Within LDA, trigonal Pb3SSe2 [P-3m1] is found to have a second-order elastic constant C33 of 67.77 GPa, a second-order elastic constant C44 of 28.81 GPa, a Poisson's ratio (Voigt–Reuss–Hill average) of 0.383, a longitudinal wave velocity of the polycrystalline aggregate of 2.901 km/s, a vt (polycrystal) of 1.263 km/s and a θD from the mean sound velocity of 147.2 K.